DFT results

monoclinic glycine sodium nitrate (Cc, monoclinic); r2SCAN; conduction-band effective mass along b: 3.3 m_e; electron effective mass at 15° from the c axis: 4.3 m_e; electron effective mass m* along a direction tilted 15° from the reciprocal axis a*: 17 m_e
VF4 (C2/m); r2SCAN+U+rVV10; electron effective mass at 11° from c*: 16 m_e; conduction-band effective mass along b: 23 m_e